Computed values

otherwise H-covered Si(001)-2×1 with rebonded SB steps, reaction C2H4(g) → C2H4* (addition to dangling bonds; one C atom bonds to each site) at the two atoms of the upper terrace's last dimer (bare Si and bare Si), 4.73 nm² cell / rev-vdW-DF2//r²SCAN+rVV10 (remark: not checked against measurements) / E_ads of the unreacted molecule (negative = bound): -0.47 eV / reaction energy relative to the separated reactants: -2.15 eV
chlorinated α-Al2O3 (0001), terminal Cl at 5.1 nm⁻², bridging OH at 5.1 nm⁻², N atom (in C9H24HfN3; bonded to 2 C and Hf) of the adsorbed product of the step O-H* + Hf(NEtMe)4 → O-Hf(NEtMe)3* + HNEtMe, at a coverage of 0.73/nm² / r²SCAN on r²SCAN+rVV10 geometries (remark: the product may have lower forms) / ground-state Bader charge of N: -1.25 e / Bader atomic charge q(N) in the core-hole final state, hole charge counted: -1.18 e / change in adsorbate Bader electron population from the ground state to the core-hole state (overestimates electron transfer): 0.22
amorphous HfO2/amorphous InGa3Zn2O8 heterostructure, Ga atom (bonded to 3 O at 1.81 to 1.91 Å and 1 Ga at 2.44 Å; 2.2 Å from the defect's centre; 6.6 Å into the amorphous InGa3Zn2O8 from the other interface) at an O vacancy with added 2 H (charge +2; 5.9 Å into the amorphous InGa3Zn2O8 from the interface) in a stack / r²SCAN ΔSCF on HSE06 geometries (remark: atoms' shifts narrowly missed their lab check; one small model of the interface; includes a wider rearrangement of the stack; atoms move off their sites; the passivant doesn't stay bonded at the defect) / Ga 2p BE shift vs. the same atom without the defect: -0.24 eV
the reaction cyclo[C(CO)CHCHCHCH]* → cyclo[CCHCHCHCH]* + CO* on Rh(100) / rev-vdW-DF2 (remark: not checked against measurements) / reaction energy relative to isolated adsorbed species, without coadsorbate interactions: -0.12 eV
aqueous OH⁻ attack on the Si-H bond of the H-rich nitride or polysilazane model cluster SiH2(NH2)-H, extra explicit waters: 3, etchant: 1 M, mechanism: associative / ωB97M-V/C-PCM//B3LYP-D4 (remark: this method missed its lab check; the change with temperature is unreliable) / decadic logarithm of the Eyring–Polanyi rate per bond in s⁻¹ at 80 °C with etchant at 1 mol dm⁻³: 4.9
intermediate of the gas-phase ligand exchange TaCp(CO)4 + AlH3 → TaH(CO)4 + AlH2Cp, total spin 0, having both the existing and the new bonds / PW6B95-D3(BJ)//ωB97X-D3(BJ) (remark: not checked against measurements) / H − H(separated reactants) at 298 K: 33.1 kJ/mol
m-zirconia, Cr(Zr) center, charge +1, spin 1/2, about C1 symmetry, nucleus: Zr with 7 O at 2.06 to 2.31 Å, 3.33 Å from the atom with the most spin / PBEsol on HSE06 geometries (remark: hardly checked against measurements for such a metal; the isotropic part lacks core polarization) / anisotropic component (A∥ − A_iso)/2 of the ⁹¹Zr hyperfine tensor: -1.25 MHz
amorphous In-Ga-Zn-O (In:Ga:Zn = 1:2:1), O atom (bonded to 2 Ga and 1 Zn; 3.48 Å from the defect) at an O vacancy with one H 3.3 Å away (charge -1; as H on metal; the missing O was bonded to 2 Ga and 1 Zn; the metals nearest to the vacant site are In at 1.5 Å, Ga at 1.8 Å, Zn at 2.1 Å, In at 3.2 Å and Ga at 3.3 Å) / LAK on r²SCAN geometries (remark: such values missed their lab check; a learned potential made the glass; metals trap two of the electrons, and in HSE06 such forms are almost never as stable as charge +1) / electric quadrupole coupling constant C_Q of the O-17 nucleus: 5.14 MHz
amorphous In-Ga-Zn-O (In:Ga:Zn = 3:2:1), In atom (neighbours O at 2.07, 2.13, 2.18, 2.21, 2.26 and 2.31 Å; nearest metal In at 2.96 Å; 2.97 Å from the defect) at interstitial H (charge +1; as a hydroxyl; nearest metals In at 2.6 Å, In at 2.7 Å, In at 2.7 Å, Ga at 2.8 Å and In at 3.0 Å) / r2SCAN (remark: not checked against measurements; a learned potential made the glass; without the cell's charged background, about 0.2 eV higher per unit of positive charge; with the core hole its sign may differ) / initial-state ΔBE(In 1s) vs. the In mean in the defect-free film: -0.01 eV / initial-state ΔBE(In 1s) vs. the same atom without the defect: 0.34 eV
gas-phase Mn(OH)(hfac) → Mn(OH) + hfac, hfac: hexafluoroacetylacetonato / PBE0-D3(BJ)//ωB97X-D3(BJ) (remark: not checked against measurements) / bond dissociation energy at 0 K: 4.60 eV
amorphous In-Ga-Zn-O (In:Ga:Zn = 1:4:1), O atom (neighbours Ga at 1.85 Å (which has 4 O), Ga at 1.90 Å (3 O), In at 2.14 Å (6 O); 2.48 Å from the defect) at an O vacancy with one H 2.3 Å away (charge 0; as H on metal; the missing O was bonded to 1 In and 2 Ga; the metals nearest to the vacant site are Ga at 1.7 Å, Ga at 2.0 Å, In at 2.2 Å, Zn at 3.1 Å and Ga at 3.2 Å) / LAK on r²SCAN geometries (remark: a learned potential made the glass; this form is never the stable one in HSE06) / s-channel spin population in the atom's projector augmented-wave sphere: 0.004 electrons / α minus β p-electron population in the atom's PAW sphere: 0.041 electrons
Ge(100)-(2×1), with one OH and one H on each dimer, and every OH on the same side of the row, Cl atom (in Cl5Si2; bonded to Si; one of 5 alike) of the adsorbed product of the step O-H* + Si2Cl6 → O-Si(SiCl3)Cl2* + HCl (SiCl3 = trichlorosilyl), coverage 0.78 per nm² / r²SCAN on r²SCAN+rVV10 geometries (remark: the product may have lower forms) / ground-state Bader charge of Cl: -0.73 e / Bader atomic charge q(Cl) in the core-hole final state, hole charge counted: 0.03 e / change in adsorbate Bader electron population from the ground state to the core-hole state (overestimates electron transfer): 0.11 / range (max − min) of Cl 2p3/2 shifts over like atoms in the initial-state approximation: 0.15 eV
pristine (001) facet of m-HfO2, surface O atom (bonded to 2 Hf, and to Al of the adsorbate; 0.1 Å above the adsorbate-free surface's top heavy atom; one of 2 alike) beside reacted AlMe2(OiPr) (split into C4H10AlO (on Hf and O) and CH3 (on Hf)), at a coverage of 0.95/nm² / PBEsol ΔSCF on r²SCAN+rVV10 geometries (remark: its lab check passed, but had no case like this; the surface is metastable, as it has a lower form; other products may be lower) / binding energy Eb of the oxygen 1s level with respect to the vacuum level of the surface without adsorbates (calibrated to one measured line): 536.21 eV / O 1s BE shift from the substrate signal: 0.03 eV
bare Ru(0001) surface, band of the torsion of CH3 bonded to N (the lower in wavenumber of 2 such; 2 modes per cell) at the reacting site after the step Ta(NMe2)5 → Ta(NMe2)4* + NMe2*, slab model with a cell area of 1.0 nm² / PBEsol (remark: not checked against measurements; another conformer than in r2SCAN+rVV10; the product may have lower forms) / IR intensity per cell from the dynamic dipole normal to the surface: 1.3 km/mol
amorphous Si28B6P4O75 (BPSG, 3 B : 2 P : 14 Si), one Cl2 molecule, at one cell's bottleneck, in a ring of 8 Si, 1 B, 2 P and 11 O atoms, centred 1.82 Å from the nearest atom of the undisturbed glass, closest contact Cl to O 2.68 Å / PBE0-D3(BJ) on r²SCAN+rVV10 geometries (remark: not checked against measurements; the glass is a bond-switching model) / bottleneck energy of the easiest permeation path through the glass, relative to the permeant in vacuum: 1.15 eV / migration barrier from the lowest-energy site to the highest saddle point on the most favorable path through the glass: 1.56 eV
MgAl2O4 in non-crystalline form, one N2 molecule, at one cell's bottleneck, in a ring of 3 Al, 2 Mg and 5 O atoms, centred 1.63 Å from the nearest atom of the undisturbed glass, closest contact N to O 2.28 Å / PBE0-D3(BJ) on r²SCAN+rVV10 geometries (remark: not checked against measurements; a learned potential made the glass; bonds of the glass change; a lower path may be missing; the gas is partly an ion, which semilocal DFT favours) / migration barrier from the lowest-energy site to the highest saddle point on the most favorable path through the glass: 2.77 eV